cubic AsSe (arsenic monoselenide) (Fm-3m, no. 225) by r2SCAN → DOS within ~0.4 eV of E_F 0.539 states/eV per atom